DFT results

## a bilayer of α-In2Se3-type In2S3 (fourfold side down) on α-In2Se3-type In2S3 (fourfold side up) in AcBbA AbBcA stacking, under a vertical pressure of 1 GPa, sites lettered from the bottom, anions in capitals
rev-vdW-DF2 results
remark: not checked against measurements; a layer's own planes slip at some shifts, so it may keep its form only by symmetry
energy (enthalpy) relative to AcBbA BcCaB stacking: 148.99 meV per unit cell
interlayer spacing between the facing atomic planes: 3.519 Å